First-principles data

- rhombohedral Mg2AlSbO6 in R3: r2SCAN ΔEf -2.6 eV per atom
- trigonal PdTeSe in P3m1: r2SCAN+rVV10 ΔEf -0.3 eV per atom
- orthorhombic Ta4S9 in Pmma: r2SCAN+rVV10 ΔEf -1.1 eV per atom
- Bi4Ti9O18 in Pmmm: r2SCAN ΔEf -2.8 eV per atom
- trigonal Zr5PbB8Bi in P3m1: r2SCAN+rVV10 ΔEf -0.9 eV per atom
- triclinic K6Si2H5S4F in P1: HSE06 ΔEf -1.0 eV per atom
- CaYSbTe in P4/mmm: r2SCAN ΔEf -1.6 eV per atom
- RaBaPt in R3m: r2SCAN+rVV10 ΔEf -0.6 eV per atom
- tetragonal Ta5C4N in I4/m: r2SCAN ΔEf -0.8 eV per atom
- monoclinic PbY8Sc7O16(O2)8 in Pm: r2SCAN ΔEf -3.0 eV per atom
- SrRu2O6 in P-31m: r2SCAN ΔEf -1.7 eV per atom
- AgCl in P63/mmc: r2SCAN+rVV10 ΔEf -0.6 eV per atom; vs experimental value: AgCl (cubic, Fm-3m): formation enthalpy -127 kJ/mol (298 K)
- monoclinic CsGdF4 in P21/m: r2SCAN ΔEf -3.9 eV per atom
- GaAlSeS in R3m: r2SCAN ΔEf -0.9 eV per atom
- orthorhombic Ni3P2 in Cmcm: r2SCAN ΔEf -0.4 eV per atom
- triclinic Ca46Sc3Al17 in P1: r2SCAN ΔEf -0.1 eV per atom
- tetragonal ordered Mg0.25Zn0.75Te in I-42m: r2SCAN+rVV10 ΔEf -0.6 eV per atom
- Mn2Fe2BSb2 in I4/m: r2SCAN ΔEf -0.1 eV per atom
- Al2Hf5N3 in R-3m: r2SCAN ΔEf -1.3 eV per atom
- KIr2O4 in Pmmn: r2SCAN ΔEf -1.0 eV per atom
- W2N3 in R-3m: r2SCAN ΔEf -0.1 eV per atom
- orthorhombic KBa3Ag4 in Pmm2: r2SCAN+rVV10 ΔEf -0.1 eV per atom
- BiIn2O3F3 in Pnma: r2SCAN+rVV10 ΔEf -2.2 eV per atom
- rhombohedral Hf2Zr5B4N4 in R3m: r2SCAN ΔEf -1.4 eV per atom